1. α-AlF$_3$(01$\bar{1}$2) with one extra AlF$_3$ formula unit, reaction AlI* + F* + SiI4(g) → AlI2* + SiFI3(g) at the added Al atom (originally bonded to 5 F), 1.92 nm^2 surface supercell: ωB97M-V//r²SCAN+rVV10 (remark: not checked against measurements; a state may be metastable) ligand-uptake reaction energy -0.02 eV
2. fivefold-coordinated site on GaF$_3$(01$\bar{1}$2), reaction Ga(OCH3)2* + F* + CH3OH(g) → Ga(OCH3)3* + HF(g) at a top Ga atom (originally bonded to 5 F), 2.01 nm^2 surface supercell: r²SCAN+rVV10 (remark: not checked against measurements; a state may be metastable) ligand-uptake reaction energy 0.56 eV
3. adsorbate-free Sc$_2$O$_3$(111) (bixbyite), reaction Sc* + Hacac(g) → Sc(acac)* + H* (on O) at a top Sc atom (originally bonded to 5 O), 1.67 nm^2 surface supercell: rev-vdW-DF2//r²SCAN+rVV10 (remark: not checked against measurements; a state may be metastable) ligand-uptake reaction energy -1.98 eV
4. ScF3(100) at its fivefold site, reaction Sc(acac)* + F* + Hacac(g) → Sc(acac)2* + HF(g) at a top Sc atom (originally bonded to 5 F), 1.62 nm² cell: r²SCAN+rVV10 (remark: not checked against measurements; a state may be metastable; crowded by its periodic images) ligand-uptake reaction energy 0.40 eV
5. fluorinated α-Al$_2$O$_3$(0001) with 15.3×10¹⁴ F/cm², reaction Al(CH3)2* + F* + CH4(g) → Al(CH3)3* + HF(g) at a top Al atom (originally bonded to 3 O and 3 F), 1.37 nm^2 surface supercell: r²SCAN+rVV10 (remark: not checked against measurements) ligand-uptake reaction energy 3.79 eV
6. chlorine-terminated m-HfO$_2$($\bar{1}$11) with a Cl surface density of 9.2 nm⁻², reaction Hf(C2H5)2* + Cl* + C2H6(g) → Hf(C2H5)3* + HCl(g) at a top Hf atom (originally bonded to 4 O and 3 Cl), 1.31 nm^2 surface supercell: rev-vdW-DF2//r²SCAN+rVV10 (remark: not checked against measurements; includes the strain of a crowded layer; may include a rearrangement of the surface) ligand-uptake reaction energy 2.45 eV
7. β-phase ZrF$_4$(100) with a single added ZrF$_4$ unit, reaction Zr* + F* + CH3OH(g) → Zr(OCH3)* + HF(g) at the added Zr atom (originally bonded to 6 F), 1.54 nm^2 surface supercell: HSE06-D3(BJ)//r²SCAN+rVV10 (remark: not checked against measurements; a state may be metastable) ligand-uptake reaction energy 0.02 eV
8. LaF3(0001), reaction LaH* + F* + SiH4(g) → LaH2* + SiH3F(g) at a top La atom (originally bonded to 9 F), 1.33 nm² cell: ωB97M-V//r²SCAN+rVV10 (remark: not checked against measurements) ligand-uptake reaction energy 1.28 eV